First-principles data

Crystal; System; Functional; Remark; Molecular adsorption energy (negative if bound) [eV]
amorphous SiO2 with 4.1 OH per 100 Å² of surface; "MoCl5 adsorbed on a full inhibitor layer of phenol (bound by phenol + OH* → C6H5O* + H2O; 4.1 per nm²), simulation cell cross-section 1.45 nm²"; r2SCAN+rVV10; "not checked against measurements; one patch of a glass that a learned potential made; the slab has a lower form"; -0.69
bare W(110) slab; "tetrakis(dimethylamido)hafnium adsorbed on a full inhibitor layer of phenylphosphonic acid (bound by PhPO3H2 → PC6H6O3* + ½ H2; 2.0 per nm²), simulation cell cross-section 1.48 nm²"; optB88-vdW//r2SCAN+rVV10; not checked against measurements; -1.12
bare Cu(110) slab; RuO4 adsorbed, simulation cell cross-section 1.08 nm²; RPBE//r2SCAN+rVV10; not checked against measurements; -1.61
hydroxylated monoclinic ZrO2(-111), with 4.5 bridging OH per nm², carrying the product of O-H* + RuCpEt(CO)2 → O-RuEt(CO)2* + CpH; H2 adsorbed, simulation cell cross-section 1.33 nm²; r2SCAN+rVV10; "not checked against measurements; the reference surface relaxed to a lower form"; -0.08